Simulation summary

Task: estimate the DFT-r2SCAN result for Ti₄Ga₂CO (P-3m1).
Answer: electric field gradient Vzz at Ga -14.7 ×10²¹ V/m², gallium electric field gradient (EFG) asymmetry parameter 0.00, size of the Ga NMR quadrupolar coupling CQ 60.8 MHz, highest nuclear quadrupole resonance frequency of gallium 30.4 MHz, electric field gradient Vzz at C 0.30 ×10²¹ V/m² and carbon electric field gradient (EFG) asymmetry parameter 0.00

Task: estimate the r2SCAN+rVV10 result for Sm(NH2SO3)3·2H2O (P-1).
Answer: average volume of samarium atoms by Bader partitioning 14.6 Å^3, average volume of nitrogen atoms by Bader partitioning 15.0 Å^3, average volume of hydrogen atoms by Bader partitioning 2.6 Å^3, average volume of sulfur atoms by Bader partitioning 3.9 Å^3 and average volume of oxygen atoms by Bader partitioning 16.2 Å^3